DFT results

crystal, symmetry, case, method, remark, result
AsGa4P2Sb, P3m1, -, optB88-vdW, -, bulk modulus B 60 GPa
Co3NbNiTa, R3m, -, r²SCAN, -, theoretical density 11.34 g cm⁻³; average nearest-neighbor distance ⟨dNN⟩ 2.482 angstrom; a-axis lattice constant 4.745 angstrom; lattice parameter c 11.47 angstrom; mean Ni-site bond distance (CN = 6) 2.352 angstrom
PtSrZn2, R3m, -, PET-OMat-S (machine-learned potential), -, atomic volume 23 Å3/atom
La2Y2BiSb, Imma, -, r²SCAN, -, average DOS within approximately ±0.4 eV of the Fermi level 0.895 states/eV per atom; maximum zone-centre vibrational frequency of the computational cell 178.9 cm^-1; excess enthalpy over a mechanical mixture of P4/nmm LaYBi and P4/nmm LaYSb 2.004 meV atom⁻¹
BaEu3Zn2, P4mm, -, PET-OMat-S (machine-learned potential), -, atomic volume 35 Å3/atom
In2GaAl2As5, R3m, at 1 GPa, r2SCAN+D4+SOC, -, atomic volume 24 Å3/atom
Ca2MgPAs, Cmc21, -, DD-RSH-CAM, -, theoretical direct band gap 2.497 eV
MgAgSn, P63/mmc, -, rev-vdW-DF2, doubtful, average DOS within approximately ±0.2 eV of the Fermi level 0.429 states/eV per atom
Sr2Ir2AlSi, P4mm, -4.5% biaxial strain in the (001) plane, SCAN, -, atomic volume 23 Å3/atom
rubidium hexachlorotitanate (Rb2TiCl6), P-3m1, -, evGW0@r2SCAN, -, theoretical direct band gap 5.434 eV
CoFeSiTa, F-43m, -, HISS, -, average DOS within approximately ±0.4 eV of the Fermi level 0.180 states/eV per atom; spin polarization near EF 16.48 %; max. atomic spin moment ms 1.393 μB
MgZn7S7Se, P3m1, -, HSE06, -, theoretical direct band gap 2.946 eV
Si2Ta2Ti, P4/mbm, -, r²SCAN, -, e-ph resistivity at room temperature (I ∥ ab) 29.54 μΩ cm; c-axis ρe-ph at room temperature 20.81 μΩ cm; electron-phonon coupling constant λ 0.177; electron mean free path at room temperature 13.03 nm
HfSnTaTi, P4mm, -, SOGGA, -, average DOS within approximately ±0.2 eV of the Fermi level 0.666 states/eV per atom; mean magnitude of the group velocity on the Fermi surface 3.774 10⁵ m/s
CdNa2S3SeSn, Cm, -, PBEsol, -, "Hill shear modulus 6.82 GPa; VRH-averaged elastic modulus E 19.18 GPa; maximum zone-centre vibrational frequency of the computational cell 334.1 cm^-1; Poisson's ratio (Voigt–Reuss–Hill average) 0.407; speed of sound (longitudinal, polycrystalline) 3.549 km/s; aggregate shear-wave velocity VS 1.407 km/s"
GePb2Sn2, R-3m, -, LDA, -, atomic volume 32 Å3/atom